{"formula": "Sr14Sn3As12", "sg": "R3", "xc": "DFT-r2SCAN", "powder SHG coefficient [pm/V]": 57.4, "maximum second-order NLO coefficient d for co-polarized fundamental and SH waves [pm/V]": 80.4, "Miller's rule coefficient Δ [pm/V]": 0.095}
{"formula": "La2WO6", "sg": "Pmn21", "xc": "DFT-r2SCAN", "powder SHG coefficient [pm/V]": 0.86, "maximum second-order NLO coefficient d for co-polarized fundamental and SH waves [pm/V]": 1.13, "Miller's rule coefficient Δ [pm/V]": 0.024}
{"formula": "monoclinic Ba2TiOF6", "sg": "Cc", "xc": "DFT-r2SCAN", "powder SHG coefficient [pm/V]": 4.09, "maximum second-order NLO coefficient d for co-polarized fundamental and SH waves [pm/V]": 8.39, "Miller's rule coefficient Δ [pm/V]": 0.774}
{"formula": "wurtzite aluminum antimonide", "sg": "P63mc", "xc": "DFT-r2SCAN", "powder SHG coefficient [pm/V]": 32.2, "maximum second-order NLO coefficient d for co-polarized fundamental and SH waves [pm/V]": 72.5, "Miller's rule coefficient Δ [pm/V]": 0.044}
{"formula": "orthorhombic Zn2VN3", "sg": "Cmc21", "xc": "DFT-r2SCAN", "powder SHG coefficient [pm/V]": 30.0, "maximum second-order NLO coefficient d for co-polarized fundamental and SH waves [pm/V]": 62.8, "Miller's rule coefficient Δ [pm/V]": 0.085}
{"formula": "rhombohedral CdAlSbTe", "sg": "R3m", "xc": "DFT-r2SCAN", "powder SHG coefficient [pm/V]": 57.9, "maximum second-order NLO coefficient d for co-polarized fundamental and SH waves [pm/V]": 86.7, "Miller's rule coefficient Δ [pm/V]": 0.115}
{"formula": "rhombohedral BiTa3(PO4)6", "sg": "R3", "xc": "DFT-r2SCAN", "powder SHG coefficient [pm/V]": 0.74, "maximum second-order NLO coefficient d for co-polarized fundamental and SH waves [pm/V]": 1.02, "Miller's rule coefficient Δ [pm/V]": 0.074}
{"formula": "tetragonal PdB2O4", "sg": "I-42d", "xc": "DFT-r2SCAN", "powder SHG coefficient [pm/V]": 0.32, "maximum second-order NLO coefficient d for co-polarized fundamental and SH waves [pm/V]": 0.44, "Miller's rule coefficient Δ [pm/V]": 0.010}